When MoO2Br2* + SiH3* → MoO2Br* + SiH3Br* on Mo/Si-terminated t-MoSi2(110) is calculated with r²SCAN+rVV10//rev-vdW-DF2 (remark: the same calculation in rev-vdW-DF2 missed its lab check; close to its periodic image, so may depend on the cell's size), the transition-state energy relative to the separately adsorbed reactants is 0.83 eV. We ran HSE06 hybrid DFT on a substitutional Cr atom (Cr_Ge) in diamond-cubic Ge (at the measured lattice, charge 0, spin 1, about Td symmetry, nucleus: Ge with 4 Ge at 2.45 Å, 7.97 Å from the atom with the most spin, mean of 12 alike) (remark: may be spin-contaminated) and found that its integrated spin magnetization in the atom's Voronoi volume is -0.010 electrons and its net p-electron spin within the atom's projector augmented-wave sphere is -0.005 electrons. When the N-vacancy pair (N_O–V_Al) in α-Al2O3 (charge -1, C1 symmetry) is calculated with HSE06 at r²SCAN's lattice, the length of the defect's N-O bond is 1.412 angstrom. We ran optB88-vdW//rev-vdW-DF2 on CCCHC(CF)O* → CCCHC(C)O* + F* on Al/Cu-terminated θ-CuAl2(101) (remark: the same calculation in rev-vdW-DF2 missed its lab check; the surface itself rearranges) and found that its activation energy from the adsorbed reactant is 0.63 eV.